First-principles data

With DFT-r2SCAN, we obtain for Ir4Ru4LaSr2CsSi4As4 (P4mm, #99) a density of 8.52 g cm⁻³, an energy relative to competing phases of 32 meV per atom, an energy of cohesion of 5.43 eV per atom and a density of states at the Fermi energy of 0.34 per eV per atom.